Simulation summary

compound & symmetry & case & method & remark & result \\
\hline
near-interface Ga dangling bond (3 × N back bonds) with NH2 added, SiO2 on polar GaN faces & - & Ga-face GaN(0001)/SiO2, interface no. 1, 0.7 Å on the GaN side & HISS & one site in one model; the site was built around H, so may be tight; a lower structure may be missing; its depth differs with its charge; not checked against measurements & BE relative to a free NH2 radical (positive = bound), charge state +1 initial and final 1.57 eV \\
β-Si3N4(0001) covered with NH2 (6.0 nm⁻²) and NH (6.0 nm⁻²) & - & band of the wag of CH2 bonded to two C (one mode per cell) at the reacting site after the step N-H* + Si(nPr)(OMe)3 → N-Si(nPr)(OMe)2* + MeOH, computational cell 1.5 nm² in area & r2SCAN+rVV10 & such values missed their lab check in r2SCAN+rVV10; the product may have lower forms & harm. freq. 1354 cm-1 \\
Mo2C & Pbcn & substitutional palladium on the molybdenum site, Δμi ≤ 0 and vacancy E_f ≥ 0 as the only bounds on the rich limits, no limits from other compounds & PBEsol on r2SCAN geometries & not checked against measurements & Pd impurity formation energy in the Mo-rich limit, referenced to bulk Pd 1.56 eV; Pd impurity formation energy in the C-rich limit, referenced to bulk Pd 1.26 eV \\
a shorted capacitor of polar (Pca21) Hf0.5Zr0.5O2 (001) between W(110) electrodes & - & 8 cation planes thick, ordered alloy, bcc W strained to fit the film, abrupt single-domain model, polarization counted from cubic fluorite, with Nb in place of all the outermost cations and 1/2 O added for each outermost cation at its top interface, polarized away from the top interface & PBEsol on r2SCAN+rVV10 geometries & not checked against measurements & change in electron barrier height at the top interface relative to the stoichiometric interface 0.16 eV \\
amorphous Ga-Zn oxide (Ga:Zn = 5:1) & - & Ga atom (bonded to 4 O; 3.32 Å from the defect) at an O vacancy holding one H (charge -1; as H on metal; the missing O was bonded to 3 Ga; nearest metals Ga at 1.5 Å, Ga at 1.5 Å, Ga at 1.8 Å, Ga at 3.3 Å and Ga at 3.5 Å) & LAK on r2SCAN geometries & such values missed their lab check; a learned potential made the glass; metals trap two of the electrons & C_Q (e²qQ/h) of ⁷¹Ga 27.1 MHz \\
diamond-cubic Ge & Fd-3m & lithium–gallium complex (Li_{i}–Ga_{Ge}), at the measured lattice, charge 0, atom: Li with 1 Ga at 2.49 Å and 9 Ge at 2.56 to 2.89 Å, part of the defect & r2SCAN ΔSCF & such values missed their lab check, which had only other elements; one k-point can split like atoms by about 0.3 eV & Li 1s XPS chemical shift vs. interstitial Li (q = +1) -0.38 eV; initial-state Li 1s binding-energy shift with respect to the Li interstitial with charge +1 -0.38 eV; final-state contribution to the Li 1s core-level shift relative to interstitial Li in charge state +1 0.00 eV \\
C & Fd-3m & Ge on C's site next to a vacancy of C, charge +1, spin 1/2, about C2h symmetry, nucleus: Ge with 6 C at 2.02 to 2.04 Å, part of the defect, 2.02 Å from the atom with the most spin & HSE06 hybrid DFT & the isotropic part lacks core polarization & a_iso(⁷³Ge) 61.8 MHz; ⁷³Ge anisotropic hf coupling A_aniso (A∥ = A_iso + 2A_aniso) -1.06 MHz \\
α-cristobalite SiO2(101) surface with 4.9 single silanol groups per nm² & - & band of the O-H stretch of hydrogen-bonded OH bonded to Si (one mode per cell) at the reacting site before the step O-MoOCl3* + NH3 → O-MoOCl2(NH2)* + HCl (earlier: MoOCl4 binds at O-H and loses Cl as HCl), computational cell 1.6 nm² in area & GGA-PBEsol & not checked against measurements & integrated IR absorption intensity per cell, polarised along the surface normal 190 km/mol \\
carbon-doped polar orthorhombic HfO2 (space group Pca2_1), C on 1.56% of anion sites, compensating V_O on 1.56% of O sites & - & Hf32CO62 cell at its equilibrium lattice parameters & r2SCAN+rVV10 & not checked against measurements & average high-frequency dielectric constant ε∞ 4.86 \\
amorphous In-Ga-Zn oxide (In:Ga:Zn = 1:1:4) & - & nearest metal to an H on metal at an O vacancy holding two H (charge 0) & LAK on r2SCAN geometries & such values missed their lab check; a learned potential made the glass; some sites include a lasting rearrangement of the glass & ⁶⁷Zn QCC magnitude (C_Q), avg. of 7 sites where the metal is Zn 14.7 MHz; min abs(C_Q) of ⁶⁷Zn over 7 sites where the atom is Zn 9.6 MHz; max abs(C_Q) of ⁶⁷Zn over 7 sites where the atom is Zn 20.5 MHz; 1σ width of the distribution of zinc-67 quadrupolar coupling (C_Q) magnitudes over 7 Zn sites 3.9 MHz; average magnitude of C_Q(⁷¹Ga) over 4 such Ga sites 11.4 MHz; lowest gallium-71 quadrupolar coupling magnitude C_Q across 4 sites where the atom is gallium 6.1 MHz \\
NbN & P-6m2 & substitutional beryllium on the nitrogen site, Δμi ≤ 0 and vacancy E_f ≥ 0 as the only bounds on the rich limits, no limits from other compounds & RPBE on r2SCAN geometries & not checked against measurements & Be impurity formation energy in the Nb-rich limit, referenced to bulk Be 3.21 eV; Be impurity formation energy in the N-rich limit, referenced to bulk Be 5.12 eV \\
V_O–N pair near the orthorhombic HfO2(100)/amorphous SiO2 heterointerface & - & depth into orthorhombic HfO2 from interface 1: 0.7 Å & HISS & one site in one model; a lower state of another sort isn't counted; not checked against measurements & Eb(N) at constant q = +2 (vs. free N atom, Eb > 0 means bound) 1.85 eV; binding energy (positive if bound) relative to a free N atom (Fermi level at mid-gap of orthorhombic HfO2) 2.34 eV \\